First-principles data

[GGA-PBEsol] Al₅P₂As₃ in I4̄m2, at 3 gigapascals (remark: without LO-TO splitting): top zone-centre optical mode = 456 cm^-1
[GGA-PBEsol] ZnSnP₂ in P4̄m2 (remark: without LO-TO splitting): top zone-centre optical mode = 330 cm^-1
[PET-OMat-S (machine-learned potential)] ScBiSe in I4/mmm (remark: without LO-TO splitting): top zone-centre optical mode = 213 cm^-1
[GGA-PBEsol] BeSO₄ in I4̄, at 3 gigapascals (remark: without LO-TO splitting): top zone-centre optical mode = 1121 cm^-1
[GGA-PBEsol] Y₂NiZn in P4/mmm (remark: without LO-TO splitting): top zone-centre optical mode = 178 cm^-1
[PET-MAD-S 1.6 (machine-learned potential)] MgZn₃Se₃Te in R3m (remark: without LO-TO splitting): top zone-centre optical mode = 302 cm^-1
[MACE-MPA-0 (machine-learned potential)] TiAlSe in P4/nmm, on the lattice of ZrAlSe (remark: without LO-TO splitting): top zone-centre optical mode = 359 cm^-1
[HISS+SOC] CaLaZnTaO₆ in Cm (remark: without LO-TO splitting): top zone-centre optical mode = 829 cm^-1